Simulation summary

We ran DFT-r2SCAN on Bi substituting for In (4-fold site) in tetragonal InTe (I4/mcm) (1 in 16) (remark: doubtful) and found that its substitutional energy is 1.18 eV.
We ran AM05 on Sn at the Bi position in tetragonal BiInPt5 (P4/mmm) (1-in-4 replacement) (remark: doubtful: it includes the strain energy of another functional's geometry) and found that its substitutional energy is -1.11 eV.
We ran DFT-PBEsol on Cl at the S position (next to 3 In and 1 Mg) in rhombohedral In4MnMgS8 (R3m) (1-in-16 replacement) (remark: not the ground state) and found that its substitutional energy is -0.10 eV.
When Bi at the Te position (next to 4 Ge and 2 Sn) in monoclinic Sn3Ge3Se4Te2 (Cm) (1-in-6 replacement) is calculated with DFT-r2SCAN (remark: doubtful), the substitutional energy is 1.07 eV.
When Al at the Zn position in cubic Zn4ScCa (F-43m) (1-in-16 replacement) is calculated with r2SCAN+D3(BJ)-ATM+SOC, the substitutional energy is -0.19 eV.
When S at the N position (3-fold site) in orthorhombic Hf3N2O3 (Cmc21) (1-in-8 replacement) is calculated with DFT-PBEsol, the substitutional energy is 1.75 eV.
We ran vdW-DF-cx on Sr at the Y position in tetragonal In6YCa (P4/mmm) (1-in-4 replacement) (remark: doubtful: it includes the strain energy of another functional's geometry) and found that its substitutional energy is 0.37 eV.
When Cd at the Ta position in tetragonal CoTa2 (I4/mcm) (1-in-16 replacement) is calculated with PET-MAD-S 1.6 (machine-learned potential), the substitutional energy is 1.63 eV.
When N at the O position (next to 1 W) in hexagonal WO3 (P63/mcm) (1-in-18 replacement) is calculated with r2SCAN+rVV10, the substitutional energy is 4.97 eV.
We ran DFT-HSE06 on P substituting for N (site 3 of 6) in Sc4In3AlN8 (Pmm2) (1 in 16) (remark: doubtful: it includes the strain energy of another functional's geometry) and found that its substitutional energy is 3.13 eV.
We ran PET-MAD-S 1.6 (machine-learned potential) on In at the Au position in tetragonal Zn2AuBaGe (I4mm) (1-in-5 replacement) and found that its substitutional energy is 0.52 eV.
We ran SevenNet-l3i5 (machine-learned potential) on Tl substituting for In (site 1 of 2) in HfTiNi2Cu2In2 (P-4m2) (1 in 8) and found that its substitutional energy is 0.79 eV.
When Pt at the Cu position (site 1 of 2) in tetragonal ZnCu6Ni (P4/mmm) (1-in-24 replacement) is calculated with PET-MAD-S 1.6 (machine-learned potential), the substitutional energy is -0.55 eV.
When Ca at the Sr position in cubic AlHfSr2O6 (Fm-3m) (1-in-8 replacement) is calculated with r2SCAN+D3(BJ), the substitutional energy is 0.43 eV.
We ran HSE06+D3(BJ) on Br at the S position (site 1 of 4) in trigonal Bi5SbS4Te5 (P3m1) (1-in-12 replacement) (remark: doubtful: it includes the strain energy of another functional's geometry) and found that its substitutional energy is 0.09 eV.
We ran SevenNet-l3i5 (machine-learned potential) on Lu at the Ir position in trigonal IrGe4 (P3121) (1-in-6 replacement) and found that its substitutional energy is 0.87 eV.